Computed values

Task: estimate the BEEF-vdW on rescaled rev-vdW-DF2 geometries result for inward diffusion of O at the Si-terminated Mo3Si(110) surface (the most weakly bound atom of an adsorbed layer of 10.3 O atoms/nm² (7 per cell), with the others left on the surface, from its most stable site up to 2.15 Å deep to that 2.15 to 4.3 Å deep) (remark: not checked against measurements; metastable, as a structure with another adatom moved lies over 1 eV lower; not the effective barrier, as the route passes a lower minimum that would trap the atom).
Answer: energy of the saddle point relative to the starting site, without zero-point energy 1.41 eV

Q: What does BEEF-vdW on rescaled rev-vdW-DF2 geometries give for oxygen ingress at the stepped (211) face of rhodium (the most weakly bound atom of an adsorbed layer of 9.9 O atoms/nm² (7 per cell), with the others left on the surface, from its most stable site up to 2.15 Å deep to that 2.15 to 4.3 Å deep) (remark: not checked against measurements; metastable, as a structure with another adatom moved lies lower; a whole plane shifted sideways, so it may depend on the slab's size; a lower route may have been missed; not the effective barrier, as the route passes a lower minimum that would trap the atom)?
A: The energy of the saddle point relative to the starting site, without zero-point energy is 1.94 eV.